Calculated properties

## Fe4Ni in R-3m
SOGGA results
net magnetic moment μ: 2.2 Bohr magnetons per atom
measured: Fe0.8Ni0.2 (alloy): saturation moment per atom 2.22 μB

## Co<sub>2</sub>Ni in I4<sub>1</sub>/amd, tetragonal
r²SCAN results
net magnetic moment μ: 1.4 Bohr magnetons per atom

## TiVFeCo(110) slab in F-43m, cubic, 4.1 Å film
BEEF-vdW results
net magnetic moment μ: 0.0 Bohr magnetons per atom

## IrCo<sub>2</sub>NiGa<sub>4</sub>(10-10) slab in R-3m, rhombohedral, 3.6 Å film
HSE06 results
net magnetic moment μ: 0.5 Bohr magnetons per atom